Crystal  Space group  Case  Theory  Remark  Magnetic moment [μB per atom]
tetragonal V₂Ba₂Se₂OF₂  I4/mmm, No. 139  uniaxial strain ε = -0.75% along [100]  r²SCAN+D3(BJ)  not the ground state  0.7